First-principles data

Task: estimate the r2SCAN+rVV10 result for Cs₂Se (caesium selenide) (P4/nmm).
Answer: ΔHf -1.28 eV/atom

Task: estimate the DFT-r2SCAN result for BaLa2O4 (Cmcm).
Answer: bulk modulus B0 99 GPa

Task: estimate the DFT-r2SCAN result for HoNiSe (P6₃/mmc) (remark: 4f moments left out).
Answer: magnetic moment 0.00 Bohr magnetons per atom

As measured, CsS (Immm) has a density of 3.83 g/cm³.
Q: What does DFT-r2SCAN give for CsS (P-62m)?
A: The density ρ is 3.40 g/cm3, the energy above the convex hull of competing phases is 8 meV per atom and the cohesive energy of the solid is 2.94 eV/atom.

Task: estimate the r2SCAN+rVV10 result for Fe₅GeTe₂ (I4/mmm).
Answer: V/N 17.1 Å3/atom

Task: estimate the DFT-HSE06 result for AlC₂LiO₆ (I-42d).
Answer: V/N 12.3 Å3/atom

Task: estimate the DFT-PBE result for LiMg₂Tl (Fm-3m).
Answer: ΔHf -0.11 eV/atom

Task: estimate the DFT-r2SCAN result for Li2TiF6 (P-31m).
Answer: bulk modulus B0 68 GPa

Q: What does DFT-PBEsol give for D019 Co₃Pt?
A: The calculated E_gap is 0.00 eV.

Q: What does DFT-r2SCAN give for AsBeNi₄ (P4/nmm)?
A: The density ρ is 8.50 g/cm3, the energy above the convex hull of competing phases is 70 meV per atom, the cohesive energy of the solid is 4.43 eV/atom and the electronic density of states at the Fermi level N(EF) is 0.55 per eV per atom.

Task: estimate the DFT-HSE06 result for LiCaYF6 (P-3).
Answer: calculated minimum vertical gap between the valence and conduction bands 10.49 eV

Q: What does DFT-r2SCAN give for CoLi₂OSe (I4/mmm)?
A: The calculated E_gap is 0.72 eV.

Q: What does r2SCAN+rVV10 give for Cs2Tl4SbF9 (Cm)?
A: The ΔHf is -2.35 eV/atom.

Task: estimate the DFT-r2SCAN result for C₂LaMn₂ (I4/mmm).
Answer: density ρ 6.98 g/cm3, energy above the convex hull of competing phases 62 meV per atom, cohesive energy of the solid 5.31 eV/atom and electronic density of states at the Fermi level N(EF) 0.47 per eV per atom

Q: What does DFT (LDA) give for EuIrSn2 (Cmcm)?
A: The ΔHf is -0.67 eV/atom.

Task: estimate the DFT-PBE result for MgGa2SiN4 (Cmc21).
Answer: magnetic moment 0.00 Bohr magnetons per atom